First-principles data

compound, symmetry, system, functional, result
Pt2AgCuAl6, P3m1, -, HSE06, N(E) within ~0.2 eV of EF 0.152 states/eV per atom
ZrNbGaC, P-6m2, "ordering with P-6m2 symmetry, 0% of pairs unlike", HSE06, N(E) within ~0.4 eV of EF 0.311 states/eV per atom
Sc4Pd4SnPb, P4/m, -, r2SCAN, atomic volume 19.3 A^3/atom
PbHg3S2Se2, Pmm2, Amm2 ordered phase, PBEsol, atomic volume 29.3 A^3/atom